## reaction Ru(EtCp)(dmpd)* + O* → Ru(CH3C(CH)CHC(CH2)CH3)(EtCp)* + OH* on Ru(0001), dmpd: 2,4-dimethylpentadienyl
r2SCAN+rVV10//rev-vdW-DF2 results
remark: this method puts whole depositions too far uphill; an adsorbed state has a lower form, perhaps behind a barrier
ΔE of reaction with adsorbates at infinite separation: -2.30 eV

## hydrogen-passivated Si₀.₅Ge₀.₅(100)-(2×1) surface with a single H on every dimer atom, reaction Mo(CO)6 → Mo(CO)5* + CO, 1.22 nm² cell
ωB97M-V//r2SCAN+rVV10 results
remark: not checked against measurements; one random arrangement of the alloy
reaction energy to the adsorbed products, relative to the separated reactants: 0.00 eV
ΔEr for non-interacting reactants going to non-interacting products: 0.24 eV
by-product desorption energy: 0.24 eV

## hydroxylated TiO₂(001) (anatase), 4.7 terminal OH nm⁻², etch step *Ti + *OH + HF(g) + NH3(g) → *Ti-F + H2O(g) + NH3(g) (HF turning OH into H2O, with NH3 as the proton's relay), 1.28 nm² cell
rev-vdW-DF2//r2SCAN+rVV10 results
remark: not checked against measurements
energy change of reaction, separated reactants to products after desorption: -0.37 eV
E_rxn at the best site found, isolated reactants to isolated products: -0.43 eV

## amorphous SiOCN with 11% H (modelled as Si40O40N18C10H14), reaction Si-O + H2 → Si-H + H-O of one molecule with one Si-O bond, at one 1.68 Å bond picked for a low transition state, with the attacked Si bonded to 2 O, 1 N and 1 C, and the leaving O to 2 Si at an angle of 153° to the bond
PBE0-D3(BJ) on r2SCAN+rVV10 geometries results
remark: the same calculation in r2SCAN+rVV10 missed its lab check on reaction energies; the glass is a bond-switching model
reaction energy relative to the gas-phase molecule and the pristine glass (negative = exothermic): 0.23 eV

## AlN(0001), with NH2 on three in four of the top Al atoms and NH3 on the rest, reaction Mo(C6H6)2 → Mo(C6H6)* + C6H6, 1.00 nm² cell
r2SCAN+rVV10 results
remark: not checked against measurements; a structure isn't fully relaxed; the polar slab has an unscreened field
ΔEr for non-interacting reactants going to non-interacting products: 0.97 eV

## W(110) (clean surface), reaction [S]* + ZrCl4 → Cl* + [S]ZrCl3* at a full inhibitor layer of butanethiol (bound by BuSH → C4H9* + S* + ½ H2; 2.7 per nm²), 1.48 nm² cell
r2SCAN+rVV10 results
remark: not checked against measurements
reaction energy to the adsorbed products, relative to the separated reactants: -0.73 eV
ΔEr for non-interacting reactants going to non-interacting products: 4.12 eV

## *MoO(NH₃)Cl → *MoOCl + *NH₃ on β-Mo₂N(001) (Mo/N-terminated)
RPBE//rev-vdW-DF2 results
remark: this method puts whole depositions too far uphill; the program warned about an electronic state
ΔE of reaction with adsorbates at infinite separation: -0.09 eV

## reaction (Cp)* → cyclo[CCHCHCHCH]* + H* on Si-terminated MnP-type RhSi(011) (axes b < a < c)
RPBE//rev-vdW-DF2 results
remark: not checked against measurements
ΔE of reaction with adsorbates at infinite separation: 0.39 eV